Simulation summary

formula	space group	functional	remark	result
Ba2SiO2S2	P21/m	MACE-MPA-0+D3(BJ) (machine-learned potential)	-	shear modulus (Hill average) 20.98 GPa; Young's modulus (Hill average) 54.21 GPa; Poisson's ratio (Hill average) 0.292; longitudinal speed of sound in a polycrystal 4.074 km/s; transverse speed of sound in a polycrystal 2.208 km/s; elastic Debye temperature 261.8 K
Co6BSi2	P-62m	SevenNet-0 (machine-learned potential)	doubtful: it relaxed to a cell whose proportions differ from the given one's by over 8%	shear modulus (Hill average) 83.15 GPa; Young's modulus (Hill average) 223.0 GPa; elastic constant C11 340.4 GPa; elastic constant C12 177.5 GPa; elastic constant C13 202.8 GPa; elastic constant C33 263.8 GPa
NbCu2	P6/mmm	PET-MAD-S 1.6 (machine-learned potential)	-	shear modulus (Hill average) 62.78 GPa; Young's modulus (Hill average) 165.0 GPa; elastic constant C11 264.9 GPa; elastic constant C12 101.9 GPa; elastic constant C13 86.49 GPa; elastic constant C33 255.2 GPa
Sc3CuAl2	P4/mmm	PET-OMat-S (machine-learned potential)	-	shear modulus (Hill average) 44.64 GPa; Young's modulus (Hill average) 112.8 GPa; elastic constant C11 115.2 GPa; elastic constant C12 54.19 GPa; elastic constant C13 68.71 GPa; elastic constant C33 99.45 GPa
RbLiBr2	Immm	PBEsol	-	shear modulus (Hill average) 5.24 GPa; Young's modulus (Hill average) 14.23 GPa; Poisson's ratio (Hill average) 0.359; longitudinal speed of sound in a polycrystal 2.638 km/s
ScAgZn4	P63mc	PET-OMat-S (machine-learned potential)	-	shear modulus (Hill average) 23.30 GPa; Young's modulus (Hill average) 63.66 GPa; highest zone-centre vibration of the computed cell 271.3 cm⁻¹; energy of mixing from ScZn2 and AgZn2 in the P63/mmc structure -9.516 meV/atom; Poisson's ratio (Hill average) 0.366; longitudinal speed of sound in a polycrystal 3.971 km/s
In2Se	P21/m	PET-MAD-S 1.6 (machine-learned potential)	-	shear modulus (Hill average) 14.70 GPa; Young's modulus (Hill average) 38.84 GPa; Poisson's ratio (Hill average) 0.321; longitudinal speed of sound in a polycrystal 2.964 km/s; transverse speed of sound in a polycrystal 1.522 km/s; elastic Debye temperature 169.4 K
Ta3NbRu2	Amm2	PBEsol	-	shear modulus (Hill average) 70.52 GPa; Young's modulus (Hill average) 193.3 GPa; highest zone-centre vibration of the computed cell 230.6 cm⁻¹; energy of mixing from Ta2Ru and Nb2Ru in the I4/mmm structure -1.696 meV/atom; Poisson's ratio (Hill average) 0.370; longitudinal speed of sound in a polycrystal 4.891 km/s